LaAu2CdGa2 (P-3m1), uniaxially strained by +3% along [0001] by r²SCAN -> density of states within about 0.2 eV of the Fermi level 0.467 states/eV per atom, uniaxial stress, positive in tension 1.993 GPa
V3Se4 (P-1), uniaxially strained by +2.25% along [100] by r²SCAN (remark: doubtful) -> net magnetic moment 0.00 μB/atom
HfZrB (P2/m) by v2-sregTM -> density of states within about 0.4 eV of the Fermi level 0.610 states/eV per atom
Co4Si (I4/m), in the ferromagnetic phase by RPA@PBEsol (remark: doubtful: it includes the strain energy of another functional's geometry) -> formation energy -0.14 eV/atom
Cs2InBiI6 (Fm-3m) by HSE -> lattice constant a 12.65 Å, density 4.437 g/cm³, mean distance to the nearest neighbour 3.370 Å, shortest distance from Bi to its first shell of neighbours 3.073 Å, longest distance from Bi to its first shell of neighbours 3.073 Å
Co2NiIn (P4/mmm) by MACE-MPA-0 (machine-learned potential) (remark: doubtful: it relaxed to a cell whose proportions differ from the given one's by over 8%) -> volume 13.2 Å³/atom
YAsTe (Pnma), shear strain of +1.5% between the [001] and [100] directions by r²SCAN (remark: doubtful: the cells may differ in a second way, such as a distortion that only some of them made, so their differences needn't come from the stated change) -> energy relative to the unstrained cell 0.566 meV/atom, shear stress -0.049 GPa
Pt2PN3 (P21) by PET-MAD-S 1.6 (machine-learned potential) -> shear modulus (Hill average) 143.6 GPa, Young's modulus (Hill average) 355.9 GPa, Poisson's ratio (Hill average) 0.239, longitudinal speed of sound in a polycrystal 5.992 km/s, transverse speed of sound in a polycrystal 3.507 km/s, elastic Debye temperature 520.9 K
Fe4Co8SiGe3 (Pm-3m) by GGA-PBEsol -> density of states within about 0.4 eV of the Fermi level 1.150 states/eV per atom, spin polarisation near the Fermi level -68.63 %, largest spin moment on one atom 2.729 μB
GePb8C3 (P3m1) by HSE (remark: doubtful: it includes the strain energy of another functional's geometry) -> formation energy 0.87 eV/atom
B20 chromium monogermanide, at p = 9 GPa by r²SCAN (remark: doubtful) -> volume 13.1 Å³/atom
La3FeO6 (Cmc21) by PBEsol+DMFT -> largest lasting moment of a d shell in the paramagnet 4.646 μB, largest instantaneous moment of a d shell 4.680 μB
CaSnC2O6 (R-3) by r²SCAN -> median energy of the optical transitions 7.805 eV
Mg2Zn6S5Se3 (P3m1) by DFT-LDA -> calculated band gap 1.34 eV
UPt2Ge2 (P4/nmm) by LDA+SOC -> net magnetic moment 0.30 μB/atom
BiNS2F6 (Cmmm), shear strain of +2.25% between the [100] and [010] directions by r2SCAN+D3(BJ) (remark: doubtful) -> mean electron effective mass 2.10 m_e
RbNa2ReO4 (I-4) by GGA-PBEsol -> volume 16.7 Å³/atom
Cd5OTe4 (I-4m2) by r²SCAN -> elastic Debye temperature 160.2 K
C4H16Cl4FeN2 (P21/c), at p = 0.5 GPa by HSE06+D3(BJ) -> calculated band gap 3.66 eV
iron(II) chloride (FeCl2) (P21) by PBEsol+DMFT (remark: not the ground state) -> largest lasting moment of a d shell in the paramagnet 3.876 μB, largest instantaneous moment of a d shell 3.892 μB
ordered GaSe0.5S0.5 (P21/m) by r2SCAN+D3(BJ) -> lattice constant a 6.360 Å, lattice constant b 3.676 Å, lattice constant c 8.196 Å, density 4.504 g/cm³, mean distance to the nearest neighbour 2.365 Å, β of the conventional cell 105.4 °
YbCo2Ga2 (I4/mmm), -1% biaxial strain in the (001) plane by MACE-MPA-0 (machine-learned potential) -> volume 16.3 Å³/atom
Co5Ag3 (P3m1), spin-restricted by r²SCAN -> volume 12.8 Å³/atom
selenium disulphide (SeS2) (P63/mmc) by rev-vdW-DF2 -> volume 20.9 Å³/atom